DFT results

Crystal, Space group, Case, Functional, Remark, Result
gas-phase formation of MoO2(CH3O)2 and HCl from MoO2(CH3O)Cl and CH3OH by protonolysis, -, -, ωB97M-V//ωB97X-D3(BJ), this method missed its lab check on activation energies, "enthalpy of activation at 298 K (singlet pathway, from separated reactants) 22.6 kJ/mol"
TiC, Fm-3m, "Na impurity, rich limits set by the pure elements or spontaneous vacancies, ignoring other compounds", r2SCAN, not checked against measurements, "equilibrium E_a for interstitial diffusion from the ground-state site, Ti-rich 3.87 eV; equilibrium E_a for interstitial diffusion from the ground-state site, C-rich 4.67 eV"
zircon-type ZrSiO4, -, point defect Sr_Si, DD-RSH-CAM, -, charge-state transition level (0/2-) referenced to the VBM 3.58 eV; charge-state transition level (0/2-) under the CBM 4.42 eV
4H-SiC, P63mc, "Ge_Si–Va_C pair, on the hexagonal site of Si and the quasi-cubic site of C, net spin 0 μB at charge 0 and 1 μB at charge -1, in a metastable form at charge -1", HSE06 + one-dimensional multiphonon theory, "such values missed their lab check badly, and real capture can be far faster", "σ_n(T = 300 K) for direct multiphonon capture of an electron at a defect of charge 0 3.1e-16 cm²; σ_n(T = 150 K) for direct multiphonon capture of an electron at a defect of charge 0 5e-16 cm²; σ_n(T = 450 K) for direct multiphonon capture of an electron at a defect of charge 0 2.2e-16 cm²; electron capture coefficient C_n at 300 K by direct multiphonon capture, initial charge state 0 6e-09 cm³/s; E_a of the electron capture cross section around 300 K, defect initially in charge state 0 -0.02 eV"
alpha-Ge, -, "Bi_Ge–Va_Ge pair, at the measured lattice, charge -2, spin 1/2, about Cs symmetry, nucleus: Ge with 3 Ge at 2.47 to 2.52 Å, with the most spin, mean of 2 alike", HSE06, probably depends on the cell's size; sensitive to the k-mesh, Voronoi spin population of the atom 0.163 electrons; N_s↑ − N_s↓ in the atom's PAW sphere 0.037 electrons; p-projected spin magnetization within the atom's PAW sphere 0.068 electrons
monoclinic Ga2O3, -, "Al_Ga–Li_Ga pair, charge +1, spin 3/2, on the Ga site with 4 O at a mean 1.84 Å and the Ga site with 6 O at a mean 2.00 Å, about C1 symmetry, nucleus: Ga with 4 O at 1.82 to 1.89 Å, 3.64 Å from the atom with the most spin", r²SCAN on HSE06 geometries, "the ground state is unsure; the sign means little, as η is near 1", ⁶⁹Ga nuclear quadrupole coupling eQV_zz/h 21.0 MHz
amorphous SiO2 with 2.1 OSiMe3 and 2.1 OH per nm², -, "etch step (*O)3Si(OH) + HF(g) + HF(g) → (*O)3SiF + HF(g) + H2O(g) (HF replacing OH, with a second HF as the proton's relay), at the Si that starts bonded to O at 1.60, O at 1.61, O at 1.62 and O at 1.65 Å, whose 1.62 Å bond breaks, 1.45 nm² cell", r²SCAN+rVV10, one patch of a glass that a learned potential made; one site of one small amorphous model, "slab HOMO energy vs. vacuum before the reaction step -7.00 eV; E_LUMO − E_vac of the slab before reaction -1.40 eV; top of the slab's occupied states relative to vacuum at the end of the step, with any evolved gas removed -6.84 eV; slab LUMO energy vs. vacuum after reaction, with any gas-phase product removed -1.28 eV"
NbSi2, P6222, "C_i–Va_Nb pair, in a hole beside the vacant site", LAK + defect scattering theory, not checked against measurements, orientationally averaged specific residual resistivity (dilute limit) 85.8 μΩ cm per at.%
hydroxyl-covered anatase TiO2(001) with a terminal OH density of 4.7 × 10¹⁴ cm⁻², -, "C atom (in C5H5Mg; bonded to H, 2 C and Mg; one of 5 alike) of the adsorbed product of the step O-H* + MgCp2 → O-Mg(C5H5)* + CpH, coverage 0.78 per nm²", r²SCAN ΔSCF on r²SCAN+rVV10 geometries, not checked against measurements; the real surface's full reconstruction is left out; the product may have lower forms, "C 1s core-level shift with respect to C bound to H, 2 C and Mg in gas-phase magnesocene -1.29 eV; initial-state part of the C 1s binding-energy shift relative to C bonded to H, 2 C and Mg in gas-phase MgCp2 -0.34 eV; ΔE_FS(C 1s) relative to C bonded to H, 2 C and Mg in gaseous Mg(C5H5)2 -0.95 eV"
alpha-Al2O3, R-3c, "Pd on Al's site, charge 0, spin 1/2, about C1 symmetry, nucleus: Al with 6 O at 1.85 to 1.98 Å, 2.81 Å from the atom with the most spin", r²SCAN on HSE06 geometries, the isotropic part lacks core polarization, isotropic hyperfine parameter a for ²⁷Al -5.36 MHz; ²⁷Al dipolar hyperfine coupling b (A_∥ = a_iso + 2b) 0.62 MHz
grain-boundary diffusion of Co along the (10-11)[1-210] symmetric tilt boundary of hcp Ru, -, -, r2SCAN, this method missed its lab check, E_m(Co_Ru–V_Ru) along [1-210] 1.92 eV; E_m(Co_Ru–V_Ru) along [10-1-2] 2.50 eV; Co interstitial(cy) migration barrier along [1-210] 0.84 eV; Co interstitial(cy) migration barrier along [10-1-2] 2.29 eV
the reaction Mo(CH2CHCH2)Cp(CO)2* → Mo(CH2CHCH2)Cp(CO)* + CO* on Mo(321) precovered with 10.8 O per nm², -, 1.67 nm² cell, optB88-vdW//rev-vdW-DF2, "the same calculation in rev-vdW-DF2 missed its lab check on clean surfaces' barriers; the barrier may be far too high, as the path may not begin at the reactant's lowest pose; the saddle has no imaginary mode on a rigid slab", "transition-state level on the energy profile, with the gas-phase reactant as zero 0.63 eV"